First-principles data

monoclinic ZrO2 in P21/c, Tc on Zr's site, charge +1, spin 1, about C1 symmetry, nucleus: Tc with 7 O at 1.92 to 2.17 Å, part of the defect and with the most spin by r²SCAN on HSE06 geometries (remark: transition-metal guests' couplings missed their lab check; the orbital term is left out, and may be large) => ⁹⁹Tc Fermi contact coupling -310 MHz, technetium-99 anisotropic hyperfine coupling b (A∥ = a + 2b) 34.8 MHz
N diffusion along the coincidence interface of Ru(0001) with β-Si3N4(0001), periodic interface cell with 25:3 surface cells, 30° between the lattices, Si$_3$N$_4$ strain 2.6% × 2.6% by RPBE (remark: the same calculation in r2SCAN missed its lab check; an idealized interface) => E$_a$ along [2-1-10], with any defect formation energy included 2.41 eV, E$_a$ along [01-10], with any defect formation energy included 2.41 eV, activation energy difference relative to bulk diffusion, along the easiest direction 1.53 eV, Q$_{gb}$,min − Q$_{bulk}$ + E$_{seg}$ -0.66 eV
an extra Rh atom in amorphous SiOₓ with x = 1.75, charge 0, mean over cells by PBEsol on r²SCAN geometries (remark: not checked against measurements; the glass is a bond-switching model) => E$_m$ for migration 10 Å away from the lowest-energy site 2.38 eV
AlH(CH3) adsorbed on Al-terminated θ-CuAl2(001) precovered with 2.2 dmap per nm², 1.83 nm² cell, dmap: 1-dimethylamino-2-propoxide by optB88-vdW//rev-vdW-DF2 (remark: the same calculation in rev-vdW-DF2 missed its lab check on clean surfaces; the surface itself rearranges) => formation energy with respect to solid Al and gas-phase CH$_4$ -0.23 eV
gaseous Zr(NMe2)3(SMe), name: tris(dimethylamido)(methanethiolato)zirconium by B2GP-PLYP-D3(BJ)//ωB97X-D3(BJ) (remark: not checked against measurements) => vertical ionization potential 7.81 eV, adiabatic ionization energy (AIE) 7.08 eV, adiabatic electron affinity E$_{ea}$ -0.15 eV, anion vertical electron detachment energy (VEDE) 0.32 eV
amorphous In-Ga-Zn oxide (In:Ga:Zn = 2:1:3), In atom (bonded to 6 O at 2.12 to 2.32 Å), defect-free, quenched sample 7 by r²SCAN with semicore states (remark: such values missed their lab check, which had only other elements; a learned potential made the glass) => ¹¹⁵In NMR quadrupolar coupling parameter C_Q 89 MHz
amorphous HfO$_2$ with a surface OH density of 6.7 nm⁻², N atom (in C12H29N3Ta; bonded to 2 C and Ta; one of 2 alike) of the adsorbed product of the step O-H* + Ta(NtBu)(NEt2)3 → O-Ta(NtBu)(NEt2)2* + HNEt2, adsorption density 0.84 nm⁻² by PBEsol ΔSCF on r²SCAN+rVV10 geometries (remark: its lab check passed, but had no case like this; one small patch, and a learned potential made the glass; the product may have lower forms) => E$_B$(N 1s) (adsorbate-free surface E$_{vac}$ = 0, calibrated to one experimental line) 401.93 eV
gaseous Co(CO)2(NO)(py), name: dicarbonyl(nitrosyl)(pyridine)cobalt by G0W0@ωB97X-D3(BJ)//ωB97X-D3(BJ) (remark: not checked against measurements; spin-contaminated) => negative of the energy of occupied level 19 relative to vacuum, counted from the highest, degenerate levels grouped 14.9 eV, negative of the energy of occupied level 20 relative to vacuum, counted from the highest, degenerate levels grouped 15.3 eV, negative of the energy of occupied level 21 relative to vacuum, counted from the highest, degenerate levels grouped 15.5 eV, negative of the energy of occupied level 22 relative to vacuum, counted from the highest, degenerate levels grouped 15.6 eV, negative of the energy of occupied level 23 relative to vacuum, counted from the highest, degenerate levels grouped 15.7 eV, negative of the energy of occupied level 24 relative to vacuum, counted from the highest, degenerate levels grouped 15.9 eV
hydroxylated α-Al$_2$O$_3$ (0001) with a bridging OH density of 15.3 nm⁻², reaction O-H* + SnMe(NMe2)3 → O-SnMe(NMe2)2* + HNMe2 (first ligand exchange), in-plane supercell area of 1.37 nm² by HSE06-D3(BJ)//r²SCAN+rVV10 (remark: not checked against measurements; includes a rearrangement after desorption; other bonds change too) => ΔE$_{des}$ (gaseous product) -1.02 eV
a bilayer of GaSe-type GaInS2 (S-Ga-In-S from the bottom) on GaSe-type GaInS2 (S-In-Ga-S from the bottom) midway between AbbA BaaB and AbbA CbbC stacking, sites lettered from the bottom, anions in capitals by rev-vdW-DF2 (remark: not checked against measurements) => ΔE relative to AbbA BaaB stacking 14.25 meV per unit cell, interlayer spacing d (between the facing atomic planes) 3.184 angstrom
clean titanium (0001) surface, ordered monolayer of the thiol C12H26S (R-SH → RS* + ½ H2, R = dodecyl), surface density 3.85 molecules per nm², 2 in each cell by optB88-vdW on rev-vdW-DF2 geometries (remark: not checked against measurements; r2SCAN+rVV10's magnetism here may be an artefact; without spin, though the layer may be magnetic) => monolayer formation energy per molecule from the uncoated substrate and the vapor (negative values favorable) -4.18 eV
ZrCpCl3 adsorbed on Si-terminated ZrSi2(021) (axes c < a < b) by optB88-vdW//rev-vdW-DF2 (remark: the same calculation in rev-vdW-DF2 missed its lab check on binding energies) => harmonic-oscillator adsorption free energy at 10 Pa, 200 °C -0.15 eV, harmonic-oscillator adsorption free energy at 10 Pa, 300 °C 0.13 eV, harmonic-oscillator adsorption free energy at 10 Pa, 400 °C 0.42 eV
gaseous Si(NMe2)2(OH), name: bis(dimethylamido)(hydroxo)silicon by G0W0@ωB97X-D3(BJ)//ωB97X-D3(BJ) (remark: not checked against measurements) => negative of the energy of occupied level 1 relative to vacuum, counted from the highest, degenerate levels grouped 7.2 eV, negative of the energy of occupied level 2 relative to vacuum, counted from the highest, degenerate levels grouped 8.7 eV, negative of the energy of occupied level 3 relative to vacuum, counted from the highest, degenerate levels grouped 9.4 eV, negative of the energy of occupied level 4 relative to vacuum, counted from the highest, degenerate levels grouped 12.0 eV, negative of the energy of occupied level 5 relative to vacuum, counted from the highest, degenerate levels grouped 12.5 eV, negative of the energy of occupied level 6 relative to vacuum, counted from the highest, degenerate levels grouped 12.6 eV
cubic SrTiO$_3$ in Pm-3m, Bi-for-Sr substitution (BiSr) by r²SCAN => shortest Bi–O separation, defect charge +1 2.25 angstrom, Bi dopant offset from the lattice site at q = +1 0.39 angstrom
Sc/Mo co-substituted Pca2₁ ZrO$_2$ (Sc on 6.25% of cation sites, Mo on 3.12% of cation sites), zero external stress, single Zr$_{29}$Sc$_2$MoO$_{64}$ SQS cell, concerted ferroelectric switching by O migration across the cation layers via Pbcm by HSE06 on r²SCAN+rVV10 geometries => calculated energy band gap (at the transition state) 3.19 eV
gaseous AsH2(hmds), name: (bis(trimethylsilyl)amino)arsine by binary-encounter-Bethe (BEB) theory on Hartree-Fock orbitals with an ωB97M-V threshold (remark: not checked against measurements) => k$_{iz}$ (Maxwellian, T$_e$ = 2 eV) 7.2e-16 m³/s, k$_{iz}$ (Maxwellian, T$_e$ = 3 eV) 5.8e-15 m³/s, k$_{iz}$ (Maxwellian, T$_e$ = 5 eV) 3.9e-14 m³/s, k$_{iz}$ (Maxwellian, T$_e$ = 10 eV) 2.1e-13 m³/s
W in Pm-3n, Be migration by the interstitial mechanism by optB86b-vdW on r²SCAN geometries (remark: the same calculation in r2SCAN missed its lab check) => highest saddle-point energy relative to the substitutional solute 2.83 eV
CH$_2$* on Mo(110) at an acac precoverage of 2.3 nm⁻², 1.75 nm² cell, acac: acetylacetonate by r²SCAN+rVV10//rev-vdW-DF2 (remark: the same calculation in rev-vdW-DF2 missed its lab check on clean surfaces; the layer rearranges into a lower form than its reference; the clean surface's cell may differ in width) => adsorption energy relative to that on the clean surface (positive = destabilized) 0.19 eV
reaction Ti(N(CH3)2)2Cl2* → Ti(CH3NCH2)(N(CH3)2)Cl2* + H* on Al-terminated Al3Ti(110) precovered with 7.1 CH3 per nm², in-plane cell area 1.4 nm² by RPBE//rev-vdW-DF2 (remark: an adsorbed state may be short-lived; the layer has a lower arrangement that the search missed; the program warned about an electronic state; the search may have missed a lower arrangement of the layer; the layer is metastable; the reactant is unbound in this method, so this means little) => activation energy from the adsorbed reactant 3.09 eV
InP in F-43m, P-site In in the core of the 30° P-core Shockley partial, Burgers vector 1/6⟨112⟩, line along ⟨110⟩, glide plane (111), core structure: glide set, with its core atoms paired along the line, one defect per 16.7 Å of line by dielectric-dependent r²SCAN hybrid on r²SCAN geometries (remark: the same calculation in r2SCAN missed its lab check in Si) => dislocation binding energy with the Fermi level at the middle of the band gap, positive if attractive, defect charge +1 in the bulk and 0 at the dislocation core 1.53 eV
Si in Fd-3m, Si-site Mo impurity at the 90-degree Shockley partial dislocation, Burgers vector 1/6⟨112⟩, line along ⟨110⟩, glide plane (111), core structure: glide set, with the double-period reconstruction, one defect per 15.4 Å of line by r²SCAN (remark: not checked against measurements) => Fermi level above the bulk VBM at which the defect at the core changes between charge states 0 and -1 0.31 eV
WC in P-6m2, vacancy-mediated migration of Bi, W-site species + V_W pair, chemical-potential range cut off by elemental precipitation or spontaneous vacancies, stability against other compounds not imposed by r²SCAN (remark: this method missed its lab check; diffusion in real samples may be far faster) => Q with thermal equilibrium vacancies (W-rich limit) 9.75 eV, Q with thermal equilibrium vacancies (C-rich limit) 9.29 eV
wurtzite AlN in P6$_3$mc, Ge–Be complex (GeAl–BeAl), charge -1, spin 1/2, about Cs symmetry, nucleus: N with 1 Be at 1.79 Å, 2 Al at 1.89 Å and 1 Ge at 1.95 Å, 1.95 Å from the atom with the most spin by r²SCAN on HSE06 geometries (remark: this charge is never the stable one) => ¹⁴N NQCC 1.70 MHz, net spin within the atom's Voronoi cell 0.139 electrons
cubic diamond (C), Fe at a substitutional site (FeC), charge -1, spin 1/2, about C3v symmetry, nucleus: C with 4 C at 1.49 to 1.55 Å, 2.64 Å from the atom with the most spin, mean of 3 alike by r²SCAN on HSE06 geometries (remark: in a test radical the isotropic part was over 25% off the all-electron value) => ¹³C Fermi contact term a 17.6 MHz, dipolar part of the ¹³C hyperfine interaction, (A∥ − A$_{iso}$)/2 1.86 MHz